At the PBEsol level, alpha-TiCr2 ((001)-plane biaxial strain: -3%) shows a density of states within about 0.2 eV of the Fermi level of 0.544 states/eV per atom, an energy relative to the unstrained cell of 23.79 meV/atom and a mean in-plane stress, positive in tension of -10.08 GPa. At the HSE06 level, B11 TiAg [P4/nmm] shows a density of states within about 0.2 eV of the Fermi level of 0.303 states/eV per atom and a mean Fermi velocity of 4.333 10⁵ m/s. According to HSE06, trigonal ZrHfAlC [P-3m1, #164] has a density of states within about 0.2 eV of the Fermi level of 0.238 states/eV per atom. At the HSE03 level, monoclinic RhPt5 [C2/m, #12] shows a density of states within about 0.2 eV of the Fermi level of 1.407 states/eV per atom. According to PBEsol, orthorhombic InGa3PBi3 [Pmm2, #25] (in the InGa3PSb3 lattice) has a density of states within about 0.2 eV of the Fermi level of 0.147 states/eV per atom. At the rMS-RPBEl level, orthorhombic CaYAg2Ga4 [Amm2, #38] shows a density of states within about 0.2 eV of the Fermi level of 0.304 states/eV per atom. According to HSE06, cubic ScHfRh2 [Fm-3m, #225] has a density of states within about 0.2 eV of the Fermi level of 0.648 states/eV per atom and a mean Fermi velocity of 5.348 10⁵ m/s. According to r2SCAN, tetragonal TaO [P4/nmm, #129] (in the VO lattice) has a density of states within about 0.2 eV of the Fermi level of 0.343 states/eV per atom and a mean Fermi velocity of 7.188 10⁵ m/s.